DFT results

When cubic lanthanum iridium oxide (La4Ir6O19) (space group I23) is calculated with r²SCAN, the energy gain of noncollinear order over the lowest collinear state is 0.0 meV per magnetic atom, the non-collinear energy gain ΔE at fixed cell and atomic positions is 0.9 meV per magnetic atom, the noncoplanar stabilization energy relative to the most stable coplanar or collinear spin configuration is 0.0 meV per magnetic atom, the stabilization energy of the most stable spin configuration found, collinear or not, relative to the trial's own configuration is 0.0 meV per magnetic atom, the m_net per magnetic atom (spins free to rotate) is 0.33 μB and the magnetization allowing for noncollinear spins is 0.06 T.
When Zr2Fe3Al (space group P63/mmc) is calculated with r²SCAN, the energy gain of noncollinear order over the lowest collinear state is 0.0 meV per magnetic atom, the non-collinear energy gain ΔE at fixed cell and atomic positions is 0.0 meV per magnetic atom, the noncoplanar stabilization energy relative to the most stable coplanar or collinear spin configuration is 0.0 meV per magnetic atom, the stabilization energy of the most stable spin configuration found, collinear or not, relative to the trial's own configuration is 0.0 meV per magnetic atom, the m_net per magnetic atom (spins free to rotate) is 0.00 μB and the magnetization allowing for noncollinear spins is 0.00 T.
We ran r²SCAN+U on monoclinic silver chromium oxide (AgCr3O8) (space group C2/m) and found that its energy gain of noncollinear order over the lowest collinear state is 0.6 meV per magnetic atom, its non-collinear energy gain ΔE at fixed cell and atomic positions is 0.0 meV per magnetic atom, its noncoplanar stabilization energy relative to the most stable coplanar or collinear spin configuration is 0.0 meV per magnetic atom, its stabilization energy of the most stable spin configuration found, collinear or not, relative to the trial's own configuration is 0.6 meV per magnetic atom, its angle between the nearest non-collinear spins is 72 degrees and its m_net per magnetic atom (spins free to rotate) is 0.00 μB.
When hexagonal tungsten manganese silicide (W2Mn3Si) (space group P63/mmc) is calculated with r²SCAN, the energy gain of noncollinear order over the lowest collinear state is 0.0 meV per magnetic atom, the non-collinear energy gain ΔE at fixed cell and atomic positions is 0.0 meV per magnetic atom, the noncoplanar stabilization energy relative to the most stable coplanar or collinear spin configuration is 0.0 meV per magnetic atom, the stabilization energy of the most stable spin configuration found, collinear or not, relative to the trial's own configuration is 0.0 meV per magnetic atom, the m_net per magnetic atom (spins free to rotate) is 0.00 μB and the magnetization allowing for noncollinear spins is 0.00 T.